[r²SCAN] monoclinic La2Mg3Pt2Al (space group Cm, No. 8): C44 = 56.1 GPa, C55 = 35.4 GPa, C66 = 27.3 GPa, C15 = -2.3 GPa, C25 = 3.3 GPa, C35 = -1.8 GPa
[r²SCAN] Nd2MgIrO6 (space group P21/c): C44 = 90.2 GPa, C55 = 56.7 GPa, C66 = 90.2 GPa, C15 = -9.5 GPa, C25 = -6.7 GPa, C35 = 13.8 GPa
[r2SCAN+U+rVV10] triclinic Ni(PF6)2 (space group P-1, No. 2): C24 = 0.5 GPa, C25 = 1.8 GPa, C26 = 2.0 GPa, C34 = -0.5 GPa, C35 = -3.3 GPa, C36 = 3.7 GPa
[r²SCAN] orthorhombic NaSCN (space group Pnma, No. 62): C44 = 4.3 GPa, C55 = 11.6 GPa, C66 = 7.5 GPa
[r2SCAN+rVV10] monoclinic PtGe2Te2Se2 (space group C2/m, No. 12): C46 = -10.4 GPa
[r²SCAN] monoclinic Sr3Ni4Zn2 (space group C2/m, No. 12): C44 = 34.2 GPa, C55 = 15.5 GPa, C66 = 20.0 GPa, C15 = -10.8 GPa, C25 = 2.7 GPa, C35 = -4.3 GPa
[r²SCAN] rhombohedral Zn3TeO6 (space group R-3, No. 148): C15 = 37.1 GPa
[r²SCAN] tetragonal La2MgCSb (space group P4/mmm, No. 123): C11 = 143 GPa, C12 = 28.9 GPa, C13 = 42.2 GPa, C33 = 129 GPa, C44 = 52.8 GPa, C66 = 31.4 GPa